YNbSe4 (space group I4_1/a) | TM (remark: doubtful) | harmonic average of the effective mass of holes over crystal directions: 0.797 mₑ
Ba2Sr2AsSbI2 (space group P2/m) | r2SCAN+D3(BJ)-ATM | harmonic average of the effective mass of holes over crystal directions: 0.715 mₑ
Ba4As2HBr (space group R-3m) | r2SCAN (remark: doubtful) | harmonic average of the effective mass of holes over crystal directions: 1.780 mₑ
Cs2RbNa3As2 (space group R-3m) | OFR2 (remark: doubtful) | harmonic average of the effective mass of holes over crystal directions: 1.957 mₑ
Mg2CuInS4 (space group I-42m) | r2SCAN (remark: doubtful) | harmonic average of the effective mass of holes over crystal directions: 0.819 mₑ
SrZrPbO5 (space group P-1) | PBEsol (remark: doubtful) | harmonic average of the effective mass of holes over crystal directions: 3.127 mₑ
SrAl2O4 (space group Ama2) | r2SCAN (remark: doubtful) | harmonic average of the effective mass of holes over crystal directions: 1.947 mₑ
PbB2HfS6 (space group R-3) | LDA | harmonic average of the effective mass of holes over crystal directions: 0.532 mₑ
CaHg2Zn2Te5 (space group R3m) | PBEsol (remark: doubtful: the gap is so narrow that the bands may be inverted) | harmonic average of the effective mass of holes over crystal directions: 0.219 mₑ
CsLiTeBr4Cl2 (space group C2) | LAK (remark: doubtful) | harmonic average of the effective mass of holes over crystal directions: 4.804 mₑ
Al5NP4 (space group Imm2) | LDA | harmonic average of the effective mass of holes over crystal directions: 0.428 mₑ
In2Ga2AlP5 (space group R3m) | AM05 | harmonic average of the effective mass of holes over crystal directions: 0.222 mₑ
Cu2CdTiS4 (space group I-42m) | LDA (remark: doubtful) | harmonic average of the effective mass of holes over crystal directions: 1.063 mₑ
In2Ga2STe3 (space group P3m1) | r2SCAN+D4 | harmonic average of the effective mass of holes over crystal directions: 0.221 mₑ
SrAg2S2 (space group I4/mmm) | r2SCAN (remark: doubtful) | harmonic average of the effective mass of holes over crystal directions: 0.665 mₑ
FrCsAgScCl6 (space group F-43m) | r2SCAN | harmonic average of the effective mass of holes over crystal directions: 0.966 mₑ
RbPN2 (space group I4/mcm) | PBEsol (remark: doubtful) | harmonic average of the effective mass of holes over crystal directions: 1.616 mₑ
Mg2Sn2P3As (space group C2) | r2SCAN | harmonic average of the effective mass of holes over crystal directions: 0.290 mₑ
CaBi2TiO6 (space group R3) | PBEsol | harmonic average of the effective mass of holes over crystal directions: 2.252 mₑ | VRH shear modulus G: 34.67 GPa | isotropic Young's modulus in the Voigt–Reuss–Hill (VRH) scheme: 92.49 GPa | elastic constant C11: 182.0 GPa | elastic constant C12: 124.5 GPa | elastic constant C13: 48.96 GPa
PtTeClF (space group P-1) | GAM (remark: doubtful) | harmonic average of the effective mass of holes over crystal directions: 1.954 mₑ
CsCaLaI6 (space group P312) | r2SCAN (remark: doubtful: two programs disagree under PBEsol) | harmonic average of the effective mass of holes over crystal directions: 3.373 mₑ
CsPbInCl6 (space group P312) | PBEsol+D3(BJ) (remark: doubtful) | harmonic average of the effective mass of holes over crystal directions: 6.979 mₑ
SrPdO3 (space group P6_322) | SG4 | harmonic average of the effective mass of holes over crystal directions: 2.518 mₑ | VRH shear modulus G: 41.58 GPa | isotropic Young's modulus in the Voigt–Reuss–Hill (VRH) scheme: 109.1 GPa | elastic constant C11: 124.4 GPa | elastic constant C12: 68.81 GPa
B7P2As3Sb2 (space group R3m) | LAK | harmonic average of the effective mass of holes over crystal directions: 0.300 mₑ
Li2Mg2SbP (space group P4mm) | r2SCAN (remark: doubtful) | harmonic average of the effective mass of holes over crystal directions: 0.370 mₑ
Li2RaSiSe4 (space group I-42m) | r2SCAN+SOC | harmonic average of the effective mass of holes over crystal directions: 0.825 mₑ
Ba2SrO3 (space group Cmcm) | r2SCAN (remark: doubtful) | harmonic average of the effective mass of holes over crystal directions: 0.893 mₑ
CdInGaTe4 (space group I-4) | TASK | harmonic average of the effective mass of holes over crystal directions: 0.275 mₑ
IrSF (space group P3m1) | r2SCAN+D3(BJ) | harmonic average of the effective mass of holes over crystal directions: 1.017 mₑ
Ag2HgBr2I2 (space group P1) | r2SCAN | harmonic average of the effective mass of holes over crystal directions: 0.635 mₑ
KRb2CuO2 (space group I4/mmm) | PBEsol (remark: doubtful) | harmonic average of the effective mass of holes over crystal directions: 2.720 mₑ
Na2Cu2SSe (space group Amm2) | TASK (remark: doubtful) | harmonic average of the effective mass of holes over crystal directions: 0.570 mₑ